First-principles data

crystal  symmetry  functional  remark  result
ZrTiNb4Si12  P2  PET-MAD-S 1.6 (machine-learned potential)  without LO-TO splitting  highest phonon wavenumber at q = 0 (without LO–TO splitting) 382 cm⁻¹
rutile niobium dioxide  -  TPSS  -  electronic density of states at the Fermi level N(E$_F$) 0.515 states/eV per atom